First-principles data

Crystal, Space group, Functional, ρ_calc [g cm⁻³], Energy relative to the most stable decomposition products [meV atom⁻¹], Atomization energy per atom [eV per atom], DOS at the Fermi level [per eV per atom]
KTlPb, Imma, r2SCAN+rVV10, 7.47, 58, 2.30, 0.46